DFT-LDA predicts that rhombohedral Pb2ScBiO6 (R-3, #148) (uniaxial strain ∥ [0001]: +1.5%) has a theoretical minimum direct energy gap of 1.387 eV.